Q: What does MACE-MPA-0 (machine-learned potential) give for ScU3Re8 (P3m1) (remark: doubtful: the cell and its end members may not have kept one structure)?
A: The energy of mixing from URe2 and ScRe2 in the P63/mmc structure is 42.81 meV/atom.

Q: What does MACE-MPA-0 (machine-learned potential) give for ScURe4 (P63mc) (remark: doubtful: the cell and its end members may not have kept one structure)?
A: The energy of mixing from URe2 and ScRe2 in the P63/mmc structure is 105.3 meV/atom.